First-principles data

A neutral Al vacancy in AlGaP2 (P-4m2) (32-atom cell) was studied in GGA-PBEsol, where its average outward displacement of the defect's nearest neighbors equals -0.134 Å and its maximum displacement of a host atom from its unrelaxed position equals 0.135 Å.
Within r²SCAN, a neutral Cu vacancy in AgCuIn4 (I422) (24-atom cell) is found to have an average outward displacement of the defect's nearest neighbors of -0.030 Å and a maximum displacement of a host atom from its unrelaxed position of 0.115 Å.